{"formula": "PdHfSe2", "sg": "P-3m1", "xc": "r2SCAN+rVV10", "ρ_calc [g/cm³]": 9.45, "E_coh per atom [eV per atom]": 5.12, "DOS(EF) [per eV per atom]": 0.165}
{"formula": "FeCH3PO3·H2O", "sg": "Pc, #7", "xc": "r2SCAN+rVV10", "net magnetic moment μ [μB/atom]": 0.00}